{"compound": "In2AlAs3", "space_group": "P-3m1", "method": "WC", "formation enthalpy [eV per atom]": -0.12}
{"compound": "ZnO2", "space_group": "Pa-3", "system": "+1% biaxial strain in the (110) plane, other dimensions held", "method": "G0W0+BSE", "binding energy of the first direct exciton [eV]": 1.211, "refractive index at 589 nm including excitonic effects": 1.834}
{"compound": "Cd4MgZnSe5Te", "space_group": "Cm", "method": "BLYP+D3(BJ)", "hole effective mass (harmonic mean over directions) [m0]": 0.274, "mixing energy relative to Cd4Zn2Se5Te and Cd4Mg2Se5Te in the Cm structure [meV per atom]": 8.330}
{"compound": "yttrium chromite (YCrO3)", "space_group": "R-3c, rhombohedral", "system": "on the lattice of LaCrO3", "method": "PBEsol+SOC", "largest single-site spin moment (m_max) [Bohr magnetons]": 2.746, "max. abs. orbital moment on a single atom [Bohr magnetons]": 0.034, "measured": "unstrained YCrO3 (orthorhombic perovskite, Pnma): ordered moment 3 μB (for Cr, neutron diffraction)"}
{"compound": "InGaN2", "space_group": "R-3m, rhombohedral", "method": "DFT (LDA)", "volume [Å3/atom]": 10.7}
{"compound": "Cu2CdSiS4", "space_group": "I-42m, tetragonal", "method": "hybrid DFT (HSE06)", "calculated band gap Eg [eV]": 2.24, "measured": "Cu2CdSiS4 (wurtz-stannite, Pmn21): band gap 2.45 eV (300 K, indirect)"}
{"compound": "K2NaP", "space_group": "F-43m, cubic", "method": "DFT (LDA)", "formation enthalpy [eV per atom]": -0.35}
{"compound": "α-nitrogen (N)", "system": "at 1 GPa", "method": "HSE06+D3", "D_calc [g/cm³]": 1.260, "mean nearest-neighbour distance [Å]": 1.101, "measured": "N2 (cubic, Pa-3) at ambient pressure: density 1.03 g/cm³ (20 K)"}